{"compound": "Ag4GaVO6", "space_group": "Pmn21, orthorhombic", "method": "r2SCAN", "formation energy per atom [eV/atom]": -1.2}
{"compound": "InBS3", "space_group": "R32, rhombohedral", "method": "r2SCAN+rVV10", "formation energy per atom [eV/atom]": -0.4}
{"compound": "VSbF8", "space_group": "P-1, triclinic", "method": "r2SCAN+rVV10", "formation energy per atom [eV/atom]": -2.8}
{"compound": "CdSb4Te4", "space_group": "P-3m1", "method": "r2SCAN+rVV10", "formation energy per atom [eV/atom]": -0.2}
{"compound": "Mg7Mo2O10", "space_group": "C2/m, monoclinic", "method": "r2SCAN+U", "formation energy per atom [eV/atom]": -2.6}
{"compound": "AgSi3As5", "space_group": "P21/m, monoclinic", "method": "r2SCAN+rVV10", "formation energy per atom [eV/atom]": 0.0}
{"compound": "ScTh3P2O3N", "space_group": "P3m1", "method": "r2SCAN", "formation energy per atom [eV/atom]": -2.9}
{"compound": "KNaTiF6", "space_group": "P63/mmc, hexagonal", "method": "r2SCAN", "formation energy per atom [eV/atom]": -3.3}
{"compound": "Cu2Zn3O4", "space_group": "Pca21, orthorhombic", "method": "r2SCAN", "formation energy per atom [eV/atom]": -1.2}
{"compound": "dolomite CaMg(CO3)2", "space_group": "R-3", "experiment": "formation enthalpy = -2326.3 kJ/mol (298.15 K)", "method": "r2SCAN", "formation energy per atom [eV/atom]": -2.3}
{"compound": "K5HfO3N", "space_group": "P-1, triclinic", "method": "r2SCAN", "formation energy per atom [eV/atom]": -1.6}
{"compound": "LiFe5O4F8", "space_group": "Cmmm, orthorhombic", "method": "r2SCAN+U", "formation energy per atom [eV/atom]": -2.3}